When AlGa2B2N5 in R3m, No. 160 is calculated with hybrid DFT (HSE06), the conduction-band effective mass is 0.40 mₑ.
When SrC2 in P4_2/mnm, No. 136 is calculated with optB88-vdW, the lowest zone-centre optic mode frequency (negative when imaginary) is -82.49 cm⁻¹.
We ran hybrid DFT (HSE06) on CdAu2GeTe4 in I-42m, No. 121 and found that its volume is 31.6 Å^3/atom.
We ran SevenNet-0+D3(BJ) (machine-learned potential) on Sn2CdCaO6 in Imm2, No. 44 and found that its Hill-averaged shear modulus GH is 67.35 GPa, its E_VRH is 176.9 GPa, its ν (Hill average) is 0.313, its longitudinal sound speed in the polycrystalline material is 6.236 km s⁻¹, its polycrystalline shear wave velocity is 3.251 km s⁻¹ and its θD from elastic constants is 464.6 K.
We ran hybrid DFT (HSE06) on In3Sc6CdMg2 in C2/m, No. 12 and found that its volume is 22.4 Å^3/atom.
When Au2BaSi2 in I4/mmm, No. 139 is calculated with DFT (PBEsol), the lowest zone-centre optic mode frequency (negative when imaginary) is 48.17 cm⁻¹.
We ran DFT (PBEsol) on Hg3STe2 in Cc, No. 9 and found that its θD from elastic constants is 143.3 K.
When Zn2AgZr3 in P4/mmm, No. 123 (-0.8% biaxial strain in the (001) plane) is calculated with r2SCAN+rVV10, the volume is 18.7 Å^3/atom.
When Al4Ti2Sc in I4/mmm, No. 139 is calculated with DFT (PBEsol) (remark: without LO-TO splitting), the ω_max(Γ) is 390 cm⁻¹.
We ran PBEsol+D3(BJ) on Zn2MgGe3 in Cmmm, No. 65 and found that its volume is 16.6 Å^3/atom.
When CuPtTi in P-6m2, No. 187 is calculated with DFT (r2SCAN), the ρλ figure of merit for basal-plane transport is 8.129 10⁻¹⁶ Ω m² and the ρλ along the c-axis is 4.655 10⁻¹⁶ Ω m².
We ran hybrid DFT (HSE06) on Zr6C5 in C2/m, No. 12 (on the lattice of Ti6C5) and found that its calculated E_gap is 0.00 eV.
When HfCdNa2Se2Te2 in Fmm2, No. 42 is calculated with hybrid DFT (HSE06), the formation energy per atom is -0.98 eV/atom.
When PbSnTl2Se3 in Cm, No. 8 is calculated with hybrid DFT (HSE06), the calculated E_gap is 0.61 eV.
When w-BN in P63mc (+2.25% shear strain between [11-20] and [1-100]) is calculated with optB88-vdW, the lowest zone-centre optic mode frequency (negative when imaginary) is 469.5 cm⁻¹.
We ran mBEEF on Mo3V in Immm, No. 71 and found that its volume is 14.8 Å^3/atom.